Computed values

[PET-MAD-S 1.6 (machine-learned potential)] Sc2Ag2Cu2CdIn (P-4m2): single-crystal elastic constant C44 = 53.28 GPa, Poisson's ratio from the Hill-averaged bulk and shear moduli = 0.358, longitudinal sound velocity v_l (polycrystalline) = 3.907 km/s, aggregate shear-wave velocity V_S = 1.837 km/s, θ_D from the mean sound velocity = 236.4 K
[r2SCAN] VCdZnN3 (Cm, monoclinic): density ρ = 5.849 g/cc, average distance from each atom to its closest neighbor = 1.904 angstrom, unit-cell parameter a = 5.748 angstrom, lattice parameter b = 9.853 angstrom, length of lattice vector c = 10.86 angstrom, β (conventional cell) = 90.38 °
[vdW-DF-cx] BiNa2CsSe4 (I-42m, tetragonal): isotropic shear modulus μ (Hill approximation) = 6.04 GPa, Young's modulus (Voigt–Reuss–Hill average) = 16.46 GPa, single-crystal elastic constant C11 = 41.17 GPa, single-crystal elastic constant C12 = 20.77 GPa, single-crystal elastic constant C13 = 11.43 GPa
[r2SCAN] WNb2HfC4 (R3m, rhombohedral): compression modulus = 312 GPa
[HISS+SOC] C3H9ClGe (P21/m, monoclinic), at 4 GPa: calculated smallest valence-to-conduction band gap at the same k-point = 7.694 eV, harmonic mean of the directional hole effective masses = 1.379 m_0
[SevenNet-l3i5 (machine-learned potential)] Ta3Ni4 (I4/mmm), -0.8% biaxial strain in the (110) plane: elastic strain energy = 1.766 meV/atom, average in-plane normal stress (+ tensile, − compressive) = -2.560 GPa
[r2SCAN] Pb2CdSnTe4 (Cmme): near-Fermi-level density of states (DOS, window half-width ≈ 0.4 eV) = 0.075 states/eV per atom, energy relative to the I4/mmm ordering = -10.37 meV/atom
[BEEF-vdW] Mo2Ir2Si3Ge (P4mm, tetragonal): near-Fermi-level density of states (DOS, window half-width ≈ 0.2 eV) = 0.682 states/eV per atom